DFT results

Y2RuSi (No. 11) / r2SCAN / Y-4d N(E_F) per eV per Y atom 0.53 / Ru-4d N(E_F) per eV per Ru atom 0.51 / Si-3p N(E_F) per eV per Si atom 0.37
NiCu15 (P-6m2) / r2SCAN / Ni-3d N(E_F) per eV per Ni atom 0.73 / Cu-3d N(E_F) per eV per Cu atom 0.12
Fe3IrP8 (P2/m) / r2SCAN / Fe-3d N(E_F) per eV per Fe atom 0.23 / Ir-5d N(E_F) per eV per Ir atom 0.27 / P-3p N(E_F) per eV per P atom 0.078
Ca6In5Ga (No. 65) / r2SCAN / Ca-3d N(E_F) per eV per Ca atom 0.30 / In-5s N(E_F) per eV per In atom 0.045 / In-5p N(E_F) per eV per In atom 0.44 / Ga-4s N(E_F) per eV per Ga atom 0.040 / Ga-4p N(E_F) per eV per Ga atom 0.54
CaSc4Ir5 (No. 123) / r2SCAN / Ca-3d N(E_F) per eV per Ca atom 0.21 / Sc-3d N(E_F) per eV per Sc atom 0.14 / Ir-5d N(E_F) per eV per Ir atom 0.19
NbCrGaC (No. 187) / r2SCAN / Nb-4d N(E_F) per eV per Nb atom 0.66 / Cr-3d N(E_F) per eV per Cr atom 0.65 / Ga-4s N(E_F) per eV per Ga atom 0.010 / Ga-4p N(E_F) per eV per Ga atom 0.15 / C-2p N(E_F) per eV per C atom 0.091
ZnPd2PtO6 (No. 65) / r2SCAN / Zn-3d N(E_F) per eV per Zn atom 0.001 / Pd-4d N(E_F) per eV per Pd atom 0.073 / Pt-5d N(E_F) per eV per Pt atom 0.28 / O-2p N(E_F) per eV per O atom 0.028
YSc3Mg2 (No. 123) / r2SCAN / Y-4d N(E_F) per eV per Y atom 1.06 / Sc-3d N(E_F) per eV per Sc atom 1.27
MoMnCo (Imma) / r2SCAN / Mo-4d N(E_F) per eV per Mo atom 0.68 / Mn-3d N(E_F) per eV per Mn atom 0.29 / Co-3d N(E_F) per eV per Co atom 0.63
K2Cu2Cl5 (Ima2) / r2SCAN+U+rVV10 / Cu-3d N(E_F) per eV per Cu atom 0.76 / Cl-3p N(E_F) per eV per Cl atom 0.19
GdAsS (Pnma) / r2SCAN / Gd-5d N(E_F) per eV per Gd atom 0.002 / Gd-4f N(E_F) per eV per Gd atom 0.00 / As-4s N(E_F) per eV per As atom 0.001 / As-4p N(E_F) per eV per As atom 0.003 / S-3p N(E_F) per eV per S atom 0.00
Cu7Ag (No. 139) / r2SCAN / Cu-3d N(E_F) per eV per Cu atom 0.091 / Ag-4d N(E_F) per eV per Ag atom 0.054
LaPd8Al4 (No. 139) / r2SCAN / La-5d N(E_F) per eV per La atom 0.67 / La-4f N(E_F) per eV per La atom 0.062 / Pd-4d N(E_F) per eV per Pd atom 0.27 / Al-3p N(E_F) per eV per Al atom 0.48
HfCu2Au (No. 59) / r2SCAN / Hf-5d N(E_F) per eV per Hf atom 1.08 / Cu-3d N(E_F) per eV per Cu atom 0.12 / Au-5d N(E_F) per eV per Au atom 0.078
La6Ge2C (No. 14) / r2SCAN / La-5d N(E_F) per eV per La atom 0.57 / La-4f N(E_F) per eV per La atom 0.052 / Ge-4s N(E_F) per eV per Ge atom 0.011 / Ge-4p N(E_F) per eV per Ge atom 0.12 / C-2p N(E_F) per eV per C atom 0.12
YMg5 (No. 191) / r2SCAN / Y-4d N(E_F) per eV per Y atom 1.44